DFT results

Within r2SCAN, silicon at the [1-10] tilt Σ3 (111) symmetric coincidence-site-lattice grain boundary in BCC Ta (solute coverage of one atom per 0.76 nm²) (remark: not checked against measurements; the host has moments that may be an artifact) is found to have a FS segregation energy with the solute in its most stable site on either fracture surface, substitutional site in bulk Ta as zero (negative = bound) of -1.56 eV.